We ran r2SCAN on an O atom (neighbours Ga at 1.82 Å (which has 5 O), Ga at 1.86 Å (5 O), In at 2.07 Å (5 O); 3.01 Å from the defect) at an O vacancy (charge 0; the missing O was bonded to 1 In and 2 Ga; nearest metals Ga at 1.6 Å, Ga at 1.6 Å, In at 2.3 Å, Ga at 3.5 Å and Ga at 3.8 Å) in amorphous InGaZnO_x (In/Ga/Zn molar ratio 2/3/1) (remark: such values missed their lab check; a learned potential made the glass; the sign means little, as η is near 1) and found that its quadrupole coupling C_Q of ¹⁷O is 4.61 MHz and its field-gradient asymmetry η is 0.90.
When a single H adatom on Rh(110) is calculated with r2SCAN+rVV10 (remark: not checked against measurements; the slab's magnetism may be an artefact), the adsorption energy from the free atom (negative if bound) is -2.833 eV.
When a C atom (in C13H17HfO; bonded to 3 H and O) of reacted Hf(MeCp)2Me(OMe) (split into C13H17HfO (on O) and CH3 (on Ru)) on O-precovered Ru(0001) (0.25 ML, hcp sites, 2×2) (at a coverage of 0.57/nm²) is calculated with RPBE ΔSCF on r2SCAN+rVV10 geometries (remark: not checked against measurements; other products may be lower), the core-level C 1s binding-energy shift (relative to C bonded to 3 H and O in gaseous Hf(MeCp)2Me(OMe), after adding the adsorbate-free surface's work function) is -0.61 eV.
We ran r2SCAN on HSE06 geometries on vanadium (V, which isn't a vacancy) on Zr's site in monoclinic ZrO2 (P21/c) (charge -2, spin 3/2, about C1 symmetry) and found that its net spin on all the O atoms is 0.26 electrons, its net spin on all the V atoms is 2.61 electrons and its net spin on all the Zr atoms is 0.13 electrons.